Computed values

Cu5NiZn (Cm)
functional: DFT (r2SCAN)
computed band-gap energy: 0.00 eV

NiTe5V2 (Cmcm)
functional: hybrid DFT (HSE06)
computed band-gap energy: 0.00 eV

AgAu2Sr3 (Cmmm)
functional: DFT (r2SCAN)
computed band-gap energy: 0.00 eV

C7H12INO (P-1)
functional: r2SCAN+rVV10
computed band-gap energy: 3.61 eV

Cu3FeS8 (R-3)
functional: DFT (r2SCAN)
computed band-gap energy: 0.00 eV

AgInLa2S5 (Cmc21)
functional: hybrid DFT (HSE06)
computed band-gap energy: 2.25 eV

Cl3OPu2 (C2/m)
functional: hybrid DFT (HSE06)
computed band-gap energy: 0.13 eV

In4O9Sc2 (P-3c1)
functional: hybrid DFT (HSE06)
computed band-gap energy: 4.01 eV

AuCoLa8Rh2 (P2/m)
functional: DFT (r2SCAN)
computed band-gap energy: 0.00 eV

Ba2SnTe5 (Pnma)
functional: hybrid DFT (HSE06)
computed band-gap energy: 0.20 eV

RbTbZnTe3 (Cmcm)
functional: hybrid DFT (HSE06)
remark: 4f levels left out
computed band-gap energy: 2.04 eV

AgAlBa2S4 (P21/c)
functional: r2SCAN+rVV10
computed band-gap energy: 2.40 eV

SnTe4Y4 (C2/m)
functional: hybrid DFT (HSE06)
computed band-gap energy: 0.00 eV

YRh2Si (Cmcm)
functional: DFT (r2SCAN)
computed band-gap energy: 0.00 eV

C14H10ClNO2 (P-1)
functional: hybrid DFT (HSE06)
computed band-gap energy: 4.71 eV

Br3Cl4Nb3Te (P3m1)
functional: hybrid DFT (HSE06)
computed band-gap energy: 1.59 eV

PPa6S5 (C2/m)
functional: hybrid DFT (HSE06)
computed band-gap energy: 0.00 eV

CeF11Zr2 (Ibam)
functional: hybrid DFT (HSE06)
computed band-gap energy: 4.26 eV

Fr3Pb2F7 (I4/mmm)
functional: DFT (r2SCAN)
computed band-gap energy: 3.58 eV

O12Te4V (P1)
functional: hybrid DFT (HSE06)
computed band-gap energy: 2.58 eV

RbLiCoBr4 (P21/m)
functional: hybrid DFT (HSE06)
computed band-gap energy: 3.86 eV

Co2F3O (Imma)
functional: r2SCAN+U
computed band-gap energy: 1.24 eV

C17H14O4 (P-1)
functional: hybrid DFT (HSE06)
computed band-gap energy: 2.61 eV

Ba2CsPaS5 (Immm)
functional: hybrid DFT (HSE06)
computed band-gap energy: 2.59 eV

NbPt2Rh6 (C2/m)
functional: DFT (r2SCAN)
computed band-gap energy: 0.00 eV

GeSc6Se5 (C2/m)
functional: hybrid DFT (HSE06)
computed band-gap energy: 0.00 eV

Sr4Ca4Mg (I4/mmm)
functional: DFT (r2SCAN)
computed band-gap energy: 0.00 eV

BiCuF8Na2 (P-1)
functional: hybrid DFT (HSE06)
computed band-gap energy: 1.33 eV

Cl6Cs5Rb (C2/m)
functional: hybrid DFT (HSE06)
computed band-gap energy: 6.25 eV

Na3GaF6 (P21/c)
functional: hybrid DFT (HSE06)
computed band-gap energy: 8.60 eV

PrGdAg2O4 (P-3m1)
functional: DFT (r2SCAN)
remark: 4f levels left out
computed band-gap energy: 2.95 eV

GeK4O4 (P21/c)
functional: hybrid DFT (HSE06)
computed band-gap energy: 4.53 eV